First-principles data

Compound & Case & Theory & Remark & Zn 2p3/2 binding energy shift relative to the substrate peak [eV] \\
\hline
pristine surface of amorphous InGaZnO$_{4}$ & surface Zn atom (bonded to 3 O, and to Cl of the adsorbate; 1.6 Å below the adsorbate-free surface's top heavy atom) beside intact adsorbed TaCl5, coverage 0.86 per nm² & PBEsol ΔSCF on r²SCAN+rVV10 geometries & its lab check passed, but had no case like this; one small patch, and a learned potential made the glass; partly dissociated, with a bond stretched by over 18%; a bond of the surface opens & 0.23 \\